Calculated properties

Within r2SCAN+rVV10, one Pt atom on free-standing monolayer 1T-HfSe2 with two Se vacancies, one in each face and as close as they can be (at the transition state for passing through) (remark: the spin state depends on the k-mesh) is found to have a Hirshfeld moment of Pt of 0.01 μB and a net spin moment of 0 μB.
Within r2SCAN+rVV10, single Pt atom on suspended 1H-MoS2 monolayer with a nearest opposite-face pair of S vacancies at 6% biaxial tension (at the transition state for passing through) (remark: the spin state depends on the k-mesh) is found to have a Hirshfeld moment of Pt of 0.13 μB and a net spin moment of 0 μB.